With r²SCAN+rVV10, we obtain for a film of fcc Au(111) on tetragonal HfO2(001) (remark: this method failed a lab check: work of separation) a work of separation of 0.68 J/m2.

With r²SCAN with HSE06 band edges, we obtain for a film of ZrW2 on BeTe(001) (remark: this method failed its lab check) an n-SBH of 1.61 eV and a p-SBH of 0.80 eV.

With r²SCAN+rVV10, we obtain for a film of hexagonal Zn(0001) on cubic ScNiBi(110) (remark: this method failed a lab check: work of separation) a work of separation of 1.41 J/m2.

Calculations on a film of VB on InAlAs2(110) with r²SCAN yield an interfacial energy of 2.04 J/m2.

With r²SCAN with HSE06 band edges, we obtain for Li on BP(001) (remark: this method failed a lab check: a barrier's change between two contacts on one III–V crystal; this method failed a lab check: a barrier's change between two nitrides or other such compounds on Si or Ge) an n-SBH of 0.72 eV and a p-SBH of 1.23 eV.

With r²SCAN, we obtain for a film of V2C on AlN(000-1) an interfacial energy of 2.97 J/m2.

Calculations on a Mo(110)/LaScO3(001) stack with r²SCAN+rVV10 (remark: this method failed a lab check: a work of adhesion's change between two substrates) yield a work of separation of 1.96 J/m2, an effective work of adhesion min(W_sep, 2γ_metal) of 1.96 J/m2 and a θc of 115 deg.

Calculations on P-4m2 CdZnTe2(112) [zincblende (110)] on I-42d CuAlTe2(110) with r²SCAN+rVV10 yield a work of separation of 0.89 J/m2, a min. cross-interface atomic distance of 2.54 Å and an interface dipole of -0.15 eV.

Calculations on a film of rhombohedral Ca2PI(0001) on trigonal Ge2Sb2Te5(0001) with r²SCAN+rVV10 yield a work of separation of 0.16 J/m2, a smallest cross-interface atomic separation of 3.97 Å and an interface dipole of -0.16 eV.

With r²SCAN with HSE06 band edges, we obtain for a film of NbGe2 on c-BN(110) (remark: this method failed its lab check) an n-SBH of 2.47 eV and a p-SBH of 3.31 eV.

With r²SCAN+rVV10 with HSE06 band edges, we obtain for rhombohedral RbIO3(11-20)/cubic AlAs(110) a valence band offset Ev(RbIO3) − Ev(AlAs) of -2.54 eV and a conduction band offset Ec(RbIO3) − Ec(AlAs) of -0.93 eV.

Calculations on interfacial Co_Ni in NiSi2(001)/Si(001) (0.84×10¹⁴ cm⁻²) with r²SCAN (remark: an idealized interface; this method failed its lab check) yield an impurity segregation energy (interface minus bulk NiSi2) of 0.17 eV and a dopant-induced shift of the electron Schottky barrier of 0.00 eV.